formula & space group & system & functional & remark & result \\
\hline
the gas-phase abstraction Ru(cod)(CO)3 + NH2 → Ru(cyclo[CH2CH2CHCHCH2CHCHCH])(CO)3 + NH3 & - & cod: 1,5-cyclooctadiene & ωB97X-D3(BJ) & - & doublet TS entropy relative to isolated reactants (T = 298 K, p = 1 bar) -138.8 J/(mol K); zero-point energy correction to the activation enthalpy from separated reactants (doublet pathway) -3.2 kJ mol⁻¹ \\
argutite (germanium(IV) oxide) & - & Al-Ga pair (Al$_{\mathrm{Ge}}$–Ga$_{\mathrm{Ge}}$), charge -1, spin 1/2, about Cs symmetry & r2SCAN on HSE06 geometries & - & total spin population on the Al atoms -0.01 electrons; total spin population on the Ga atoms -0.01 electrons; total spin population on the Ge atoms -0.03 electrons; total spin population on the O atoms 1.04 electrons \\
perovskite BaTiO3 with 2 In for Ti and 1 O vacancy in 8 formula units & - & lowest arrangement found, stress-free, space group P1, pseudocubic axes a ≤ b ≤ c, single domain at 0 K and fixed strain & LDA & the same calculation in r2SCAN+rVV10 missed its lab check; the cell is polar, so this may be a frozen ferroelectric's response & orientationally averaged static dielectric constant 38.3; ε$_{s}$ along a 37.4; b-axis static dielectric constant 37.2; static relative permittivity along the c axis 40.1 \\
cubic nickel monoaluminide & Pm$\bar{3}$m, cubic & step kink (step edge ∥ [1$\bar{1}$1]) on the (110) surface, unreconstructed, from the vicinal (10 7 -2) surface with kinks 11.6 Å apart and terraces 8.5 Å wide, the sort of kink that has 0.5 more Al atoms than the crystal and its terraces would have, mean over the Ni atoms with 10 neighbours within 2.98 Å & PBEsol & - & displacement u$_{⊥}$ from the bulk lattice site (normal to the vicinal plane, positive outwards) -0.12 Å; average bond length change relative to bulk -1.9 %; occupied d-band center relative to the Fermi level -2.00 eV \\
the reaction Ru(chd)(CO)3(g) + 1/2 O2(g) → Ru(s) + C6H6(g) + 3 CO(g) + H2O(g) & - & chd: 1,3-cyclohexadiene & rev-vdW-DF2 & this method missed its lab check, putting depositions too far uphill & electronic energy of reaction 0.18 eV; Δ$_{r}$G at 200 °C, p$_{i}$ = 1 bar for every gas -2.43 eV; Δ$_{r}$G at 300 °C, p$_{i}$ = 1 bar for every gas -2.93 eV; Δ$_{r}$G at 400 °C, p$_{i}$ = 1 bar for every gas -3.42 eV \\
amorphous In-Zn oxide (In:Zn = 2:1) & - & O atom (bonded to 2 In and 2 Zn; 2.80 Å from the defect) at an O vacancy holding one H (charge -1; as H on metal; the missing O was bonded to 2 In and 2 Zn; nearest metals Zn at 1.8 Å, In at 1.8 Å, Zn at 2.3 Å, In at 2.3 Å and Zn at 3.3 Å) & r2SCAN & not checked against measurements; a learned potential made the glass; the structure isn't a minimum in HSE06; it may ionize in a larger cell; metals trap two of the electrons, and in HSE06 such forms are almost never as stable as charge +1; without the cell's charged background, about 0.2 eV higher per unit of positive charge; with the core hole its sign may differ & ΔE$_{B}$(O 1s, initial state) with respect to the pristine-film O average 0.28 eV; change in the atom's initial-state O 1s binding energy on introducing the defect 0.02 eV \\
Si$_{28}$B$_{6}$P$_{4}$O$_{75}$ model of BPSG with three B and two P for every 14 Si & - & reaction Si-O + H2S → Si-SH + H-O of one molecule with one Si-O bond, at one 1.61 Å bond picked as typical, with the attacked Si bonded to 4 O, and the leaving O to 2 Si at an angle of 150° to the bond & rev-vdW-DF2 on r2SCAN+rVV10 geometries & the same calculation in r2SCAN+rVV10 missed its lab check on reaction energies; the glass is a bond-switching model & product-state energy with the free molecule plus empty glass as the zero of energy (negative = more stable) 1.36 eV \\
Ge(111):H (1 H per top Ge) & - & etch step (*Ge)SiH2(OH) + H2O(g) → *GeH + SiH2(OH)2(g) (H2O breaking the last Si-Ge back bond), 1.25 nm² cell & r2SCAN+rVV10 & its k-points omit Γ, so the gap may be too wide & highest occupied orbital energy of the initial slab on the absolute vacuum scale -4.84 eV; slab LUMO energy vs. vacuum before the reaction step -3.36 eV; slab HOMO energy vs. vacuum after reaction, with any gas-phase product removed -4.69 eV \\
beta-gallium sesquioxide & C2/m, monoclinic & Al at an interstitial site, charge +3, no free-carrier scattering, 1e20 defects/cm³, averaged over directions & PBEsol (partly with r2SCAN force constants) + T-matrix and Boltzmann transport & the same calculation in r2SCAN missed its lab check on dopants that give free carriers; the defect's scattering is probably a little low & lattice thermal conductivity at room temperature with defect scattering from force-constant changes only (defect mass neglected) 11.4 W/(m K) \\
SiO2 on Si3N4 & - & Si dangling bond (backed by three N) with Sb in place of the Si (charge -2; 6.5 Å into the amorphous Si3N4 from the interface; nearest its centre are Sb at 0.0 Å, N at 2.1 Å and N at 2.2 Å) in a stack & PBEsol on HSE06 geometries & atoms' shifts narrowly missed their lab check; one small model of the interface; the defect has rebonded away from its first site & defect-induced Si 2p BE shift without final-state effects (mean of 2 atoms 3.1 Å from the defect center, higher signed value of the 2 site types there) -0.94 eV; defect-induced initial-state ΔE$_{B}$(Si 2p) for one atom at a distance of 3.2 Å from the defect center -1.22 eV; defect-induced initial-state ΔE$_{B}$(N 1s) for one atom at a distance of 3.3 Å from the defect center -0.71 eV; defect-induced initial-state ΔE$_{B}$(N 1s) for one atom at a distance of 3.4 Å from the defect center -0.64 eV; defect-induced initial-state ΔE$_{B}$(Si 2p) for one atom at a distance of 3.4 Å from the defect center -0.78 eV; defect-induced initial-state ΔE$_{B}$(Si 2p) for one atom at a distance of 3.5 Å from the defect center -0.91 eV \\
monoclinic zirconium(IV) oxide & - & C-N pair (C$_{\mathrm{O}}$–N$_{\mathrm{O}}$), charge 0, spin 1/2, on the O site with 4 Zr at a mean 2.21 Å and the O site with 3 Zr at a mean 2.09 Å, about C1 symmetry, nucleus: Zr with 5 O at 2.03 to 2.46 Å, 1 C at 2.13 Å and 1 N at 2.15 Å, 2.15 Å from the atom with the most spin & DD-PBE0 on HSE06 geometries & this charge is never the stable one; the isotropic part lacks core polarization & ⁹¹Zr anisotropic hyperfine coupling constant b (A∥ = a + 2b) -0.65 MHz \\
clean Al(111) & - & reaction Si2H6 → SiH3* + SiH3* (dissociative adsorption), 1.10 nm² cell & rev-vdW-DF2//r2SCAN+rVV10 & not checked against measurements & adsorption energy of the reactant before it reacts (negative values mean binding) -0.31 eV; best-site reaction energy, separated reactants to product (best of the sites found) -0.42 eV \\
α-aluminum(III) oxide & - & Ni dopant on an Al site, charge 0, spin 1/2, about C1 symmetry, nucleus: Ni with 6 O at 1.87 to 2.01 Å, part of the defect and with the most spin & PBEsol on HSE06 geometries & transition-metal guests' couplings missed their lab check; much of the isotropic part may be the PAW potential's error; the orbital term is left out, and may be large & isotropic ⁶¹Ni hyperfine interaction 58.3 MHz \\
ZnTe & F-43m & B on Zn's site, charge +1, no free-carrier scattering, 1e20 defects/cm³ & HSE06 (partly with r2SCAN force constants) + T-matrix and Boltzmann transport & the same calculation in r2SCAN missed its lab check on dopants that give free carriers; the defect's scattering is probably a little low & κ$_{L}$ at 200 K 20.1 W/(m K); κ$_{L}$ at 400 K 10.3 W/(m K); κ$_{L}$ at 600 K 6.56 W/(m K) \\
reaction Ir(cod)(Cp)* → Ir(cod)* + (Cp)* on Ir(211) & - & cod: 1,5-cyclooctadiene & harmonic transition-state theory on r2SCAN+rVV10//rev-vdW-DF2 & the same calculation in rev-vdW-DF2 missed its lab check on barriers; an adsorbate's ring lies on the surface, and has nearly left its metal; the path may rise further; only an estimate, as no saddle converged & log10 of the forward rate constant in s⁻¹ at 200 °C -2.6; log10 of the forward rate constant in s⁻¹ at 300 °C 0.0; log10 of the forward rate constant in s⁻¹ at 400 °C 1.9 \\
hydroxylated α-cristobalite SiO$_{2}$(101) (single silanols, 4.9 OH/nm²) & - & band of the bend of OH bonded to Si (mixed with the antisymmetric Si-O stretch of O bonded to two Si; the higher in wavenumber of 2 such; one mode per cell) at the reacting site after the step O-SiMe3* + SiH(NMe2)3 → O-SiH(NMe2)2* + SiMe3(NMe2) (earlier: SiMe3(NMe2) binds at O-H and loses NMe2 as HNMe2), 1.6 nm² cell & PBEsol & not checked against measurements; the product may have lower forms; rough, from few k-points & I$_{IR}$ per cell (in-plane, x + y) 23 km/mol \\
aqueous conversion of [Sn(C2H7O7P2)(H2O)4]⁺ (roughly square pyramidal, singlet, ligand bound by 1 phosphoryl O, protonated at alcohol O and phosphoryl O ×3) to [Sn(C2H7O7P2)(H2O)2]⁺ (seesaw, singlet, ligand bound by 2 phosphoryl O, protonated at alcohol O and phosphoryl O ×3) & - & balanced by liquid water; ligand, in any protonation state: 1-hydroxyethane-1,1-diphosphonate & r2SCAN-D4/SMD//B3LYP-D4 with no outer waters & not checked against measurements & standard Gibbs energy change at 25 °C -6.0 kJ mol⁻¹ \\
hydroxylated monoclinic HfO$_{2}$($\bar{1}$11) (2.3 terminal and 2.3 bridging OH per nm²) with OH replaced by Cl at 3.1 per nm² & - & recoil ejection of Hf from the surface, kick along the outward normal to the Hf atom, which has 5 Hf-O and 2 Hf-Cl bonds to the surface and lies 1.83 Å below the highest atom, 1.31 nm² cell at 0 K, one trajectory after a recoil of 20.13 eV, the departing fragment being the kicked atoms with any ligands that hung on them, less any that have broken away & r2SCAN molecular dynamics & - & E$_{⊥}$ of the departing fragment at 11.8 fs 18.09 eV; E$_{⊥}$ of the departing fragment at 23.8 fs 14.18 eV; E$_{⊥}$ of the departing fragment at 37.3 fs 10.43 eV; E$_{⊥}$ of the departing fragment at 53.8 fs 6.93 eV; E$_{⊥}$ of the departing fragment at 74.8 fs 3.45 eV; E$_{⊥}$ of the departing fragment at 104.8 fs 1.37 eV \\
amorphous In-Zn-O with In:Zn = 1:3 & - & O vacancy holding one H (charge -1; with two electrons trapped on metals) & r2SCAN & not checked against measurements; a learned potential made the glass; with the core hole its sign may differ; most sites may ionize in a larger cell; some sites aren't minima in HSE06; some sites include a lasting rearrangement of the glass; most sites are probably less stable than at charge +1 & 1σ scatter of initial-state O 1s core-level binding-energy shifts over 27 sites, each averaged over the O within 4 Å of the defect, with respect to the same atoms in the defect-free structure 0.06 eV \\
anatase TiO$_{2}$ co-doped with 2 La and 1 W on Ti sites per 16 formula units & - & lowest arrangement found, stress-free & LDA & the same calculation in r2SCAN+rVV10 missed its lab check; the rutile cell is partly reconstructed; the rutile cell can't hold a distortion that may lower it; these methods wrongly put other TiO2 phases below rutile & energy with the rutile phase taken as zero -34.7 meV per formula unit \\
otherwise hydrogen-terminated Si(110) surface & - & band of the symmetric Si-Cl stretch of Cl bonded to Si (mixed with the Si-Si stretch of SiH bonded to two Cl and Si; one mode per cell) at the reacting site after the step SiHCl3(g) → SiHCl2* + Cl* (at two bonded surface atoms (bare Si and bare Si)), 1.3 nm² cell & r2SCAN+rVV10 & the product may have lower forms & relative contribution of the named vibration to the band 73 % \\
Ti$_{3}$AlC(001)/m-HfO$_{2}$(001)/Ti$_{3}$AlC(001) stack & - & C atom (bonded to 1 Si at 1.99 Å and 5 Ti at 2.01 to 2.10 Å; bonded to the added Si; 2.0 Å into the electrode from the electrode's outer plane) at Si on Ti's site (in the electrode's outer plane) in a stack & r2SCAN & one small model of the interface; atoms move off their sites; the stack's own moments are left out & net atomic charge of C from Bader analysis of the ground state -2.43 e \\
the second transition state in the aqueous cleavage of the Si-N bond of Si(OH)F2-NHSiH3 (a cluster model of silicon nitride) by HF2⁻ with NH4⁺ & - & 3 further explicit waters, etchant at 1 mol/L, its parts already together, associative path; at this point: 2 H transfers & B3LYP-D4/C-PCM & - & Si–N(leaving group) distance 1.795 Å; absolute value of the imaginary frequency 910 cm-1 \\
magnesium monoxide & - & Ni dopant on a Mg site, charge -1, spin 1/2, about D2h symmetry, nucleus: Ni with 6 O at 2.15 to 2.26 Å, part of the defect and with the most spin & r2SCAN on HSE06 geometries & not checked against measurements & C$_{Q}$(⁶¹Ni) 100 MHz \\
In-Ga-Zn oxide (amorphous, 4:1:1 metal atomic ratio) & - & O atom (bonded to 2 In and 1 Ga; 3.51 Å from the defect) at interstitial H (charge -1; as a hydroxyl; nearest metals Zn at 2.4 Å, In at 2.6 Å, In at 2.7 Å, In at 3.0 Å and In at 3.3 Å) & r2SCAN & such values missed their lab check; a learned potential made the glass; metals trap two of the electrons, and in HSE06 such forms are almost never as stable as charge +1; includes a lasting rearrangement of the glass & ¹⁷O quadrupolar coupling constant C_Q 4.84 MHz; quadrupole asymmetry parameter η 0.58 \\
Si vacancy near the SiO$_{2}$ interface on both polar faces of 4H-SiC (model 4) & - & 1.3 Å into the 4H-SiC from interface 2, the C face, (000-1), of 4H-SiC against SiO2, at a site bonded to 4 C & HSE06 & one site in one model; the defect moves or rebonds away from this site; its rebonding leaves an atom further out short of a bond & net spin magnetic moment in charge state 0 0.00 Bohr magnetons; shortest C–C internuclear distance across the vacancy with defect charge q = 0 1.59 Å \\
Br/Mo(211) with 1.0 Br atoms nm⁻² adsorbed on the originally clean surface & - & 0.97 nm² cell & r2SCAN+rVV10 & r2SCAN+rVV10's magnetism here may be an artefact & mean net atomic charge (Bader) of added Br with 2 Mo neighbours -0.57 e; mean Br-Mo bond length for added bromine bonded to 2 Mo 2.603 Å \\
aqueous cleavage of the Sn-O bond of Sn(OH)3-OZn(OH)(H2O)2 (a cluster model of an oxide of In, Ga, Zn or Sn, such as IGZO or ITO) by H2O2 (keeping its O-O bond) & - & 3 further explicit waters, etchant at 1 mol/L, a path on which the metal first binds the new group & ωB97M-V/SMD//B3LYP-D4 & this method missed its lab check; the metal has fewer neighbors than in many solids, so may react far more easily than its film; the metal may hold too few waters; ωB97M-V's barriers on metals are below measured ones; forms with a further bridge, which can be much lower, were left out & Δ‡G at 25 °C (greatest increase from the reactants or any preceding local minimum) 51.3 kJ mol⁻¹; log₁₀(k$_{TST}$/s⁻¹) per bond (25 °C, [etchant] = 1 M) 3.8 \\
amorphous Ga-Zn-O with Ga:Zn = 2:1 & - & Zn atom (bonded to 4 O; 3.63 Å from the defect) at an O vacancy with one H 3.5 Å away (charge -1; as H on metal; the missing O was bonded to 2 Ga and 1 Zn; the metals nearest to the vacant site are Ga at 1.3 Å, Ga at 1.8 Å, Zn at 2.1 Å, Ga at 3.2 Å and Ga at 3.5 Å) & r2SCAN & not checked against measurements; a learned potential made the glass; metals trap two of the electrons; without the cell's charged background, about 0.2 eV higher per unit of positive charge; with the core hole its sign may differ & ΔE$_{B}$(Zn 1s, initial state) with respect to the pristine-film Zn average 0.54 eV; change in the atom's initial-state Zn 1s binding energy on introducing the defect 0.00 eV \\
gallium mononitride & - & Mn-vacancy pair (Mn$_{\mathrm{Ga}}$–V$_{\mathrm{N}}$), charge -1, spin 2, about C1 symmetry, nucleus: Ga with 3 N at 1.96 to 2.00 Å, 2.82 Å from the atom with the most spin & PBEsol on HSE06 geometries & may be spin-contaminated; the sign means little, as η is near 1 & ⁶⁹Ga quadrupolar coupling constant C$_{Q}$ -12.8 MHz \\
CHF3 adsorbed on Si0.5Ge0.5(100), with OH on each dimer's Si and H on its Ge, on alternate sides of the row & - & coverage 0.82 per nm², intact & RPBE-D3//r2SCAN+rVV10 & not checked against measurements; one random arrangement of the alloy & E$_{slab}$+ads − E$_{slab}$ − E$_{ads}$,free -0.22 eV \\
ZrSiO4 & I41/amd & interstitial C, in the growth that favours it most, with chemical potentials relative to the elements of 0 eV for C & r2SCAN with HSE06 band edges & a lower state may be missing; an unsure finite-size correction; not checked against measurements & E$_{form}$ at the VBM (q = +4) -4.09 eV \\